Calculated properties

crystal; space group; case; method; remark; formation energy from the elements [eV atom⁻¹]; measured
MnFe4; R-3m; -; DFT (LDA); doubtful: it includes the strain energy of another functional's geometry; 0.0; -
strontium iron titanium oxide (SrFe2TiO6); #155; -; DFT (PBEsol); -; -2.0; -
ordered Ga0.75Al0.25N; #6; Pm order with 38% unlike pairs; DFT (PBEsol); -; -0.8; -
Ca3NAs; Pnma; -; PW91; doubtful: it includes the strain energy of another functional's geometry; -1.3; -
NaLiIn2Se4; C2221; -; PBE+D3; doubtful: it includes the strain energy of another functional's geometry; -0.8; -
barium hafnium titanium oxide (Ba3HfTi2O9); #38; -; DFT (PBEsol); -; -3.3; -
TiFeO3; Cmcm; -; revTPSS; doubtful: it includes the strain energy of another functional's geometry; -2.1; TiFeO3 (ilmenite, R-3): formation enthalpy -1233.3 kJ/mol (298 K)
yttrium scandium aluminum nitride (YSc2Al2N5); #160; R3m order with 10% unlike pairs; WC; doubtful: it includes the strain energy of another functional's geometry; -1.9; -
gallium bismuth chloride (Ga2BiCl); #187; -; optB88-vdW; -; -0.4; -
Ti3Ta2; P3m1; -; DFT (LDA); doubtful: it includes the strain energy of another functional's geometry; 0.1; -
platinum cobalt nickel boride (PtCoNi2B2); #42; -; MS2; doubtful: it includes the strain energy of another functional's geometry; -0.1; -
Ga2Al3P4As; #160; -; DFT (PBEsol); -; -0.5; -